| Crystal | Space group | Method | Result |
|---|---|---|---|
| CaGeSe2 | P4/mmm, No. 123 | r2SCAN | ⟨q_Bader⟩(Ca) 1.49 e; ⟨q_Bader⟩(Ge) 0.72 e; ⟨q_Bader⟩(Se) -1.10 e |
| Li4TiO4 (lithium orthotitanate) | Cmcm, No. 63 | r2SCAN | ⟨q_Bader⟩(Li) 0.89 e; ⟨q_Bader⟩(Ti) 2.21 e; ⟨q_Bader⟩(O) -1.44 e |
| Sr2ZnTeO6 | C2/m, No. 12 | r2SCAN | ⟨q_Bader⟩(Sr) 1.64 e; ⟨q_Bader⟩(Zn) 1.44 e; ⟨q_Bader⟩(Te) 3.41 e; ⟨q_Bader⟩(O) -1.35 e |
| AgAu12In6 | P-1 | r2SCAN | ⟨q_Bader⟩(Ag) 0.25 e; ⟨q_Bader⟩(Au) -0.40 e; ⟨q_Bader⟩(In) 0.75 e |
| PuRh3 | Pm-3m, No. 221 | r2SCAN | ⟨q_Bader⟩(Pu) 1.33 e; ⟨q_Bader⟩(Rh) -0.44 e |
| Cs2EuCl4 | I4/mmm, No. 139 | r²SCAN+rVV10 | ⟨q_Bader⟩(Cs) 0.88 e; ⟨q_Bader⟩(Eu) 1.56 e; ⟨q_Bader⟩(Cl) -0.83 e |
| MgPd3In2 | P-3m1, No. 164 | r2SCAN | ⟨q_Bader⟩(Mg) 1.61 e; ⟨q_Bader⟩(Pd) -0.88 e; ⟨q_Bader⟩(In) 0.51 e |
| Fe2PaWO8 | I-4m2, No. 119 | r²SCAN+U | ⟨q_Bader⟩(Fe) 1.64 e; ⟨q_Bader⟩(Pa) 3.01 e; ⟨q_Bader⟩(W) 3.24 e; ⟨q_Bader⟩(O) -1.19 e |
| Ca4RuGa | C2/c, No. 15 | r2SCAN | ⟨q_Bader⟩(Ca) 1.19 e; ⟨q_Bader⟩(Ru) -2.00 e; ⟨q_Bader⟩(Ga) -2.78 e |
| KPO3 (potassium metaphosphate) | P2_1/c, No. 14 | r2SCAN | ⟨q_Bader⟩(K) 0.89 e; ⟨q_Bader⟩(P) 3.84 e; ⟨q_Bader⟩(O) -1.58 e |
| Rb3Co2H9 | P6_3/mmc, No. 194 | r2SCAN | ⟨q_Bader⟩(Rb) 0.82 e; ⟨q_Bader⟩(Co) 0.50 e; ⟨q_Bader⟩(H) -0.38 e |
| NiSeS | P3m1, No. 156 | r²SCAN+rVV10 | ⟨q_Bader⟩(Ni) 0.59 e; ⟨q_Bader⟩(Se) -0.14 e; ⟨q_Bader⟩(S) -0.46 e |
| C6H8AgBF4N4 | P-1 | r²SCAN+rVV10 | ⟨q_Bader⟩(Ag) 0.63 e; ⟨q_Bader⟩(B) 2.52 e; ⟨q_Bader⟩(C) 0.30 e; ⟨q_Bader⟩(N) -0.81 e; ⟨q_Bader⟩(H) 0.22 e; ⟨q_Bader⟩(F) -0.87 e |
| AgAsSeS | Pm, No. 6 | r2SCAN | ⟨q_Bader⟩(Ag) 0.46 e; ⟨q_Bader⟩(As) 0.66 e; ⟨q_Bader⟩(Se) -0.41 e; ⟨q_Bader⟩(S) -0.71 e |
| MgPdF6 | P-31c, No. 163 | r2SCAN | ⟨q_Bader⟩(Mg) 1.81 e; ⟨q_Bader⟩(Pd) 1.95 e; ⟨q_Bader⟩(F) -0.63 e |
| ZnAl2VO6 | C2/c, No. 15 | r²SCAN+U | ⟨q_Bader⟩(Zn) 1.37 e; ⟨q_Bader⟩(Al) 2.57 e; ⟨q_Bader⟩(V) 2.21 e; ⟨q_Bader⟩(O) -1.45 e |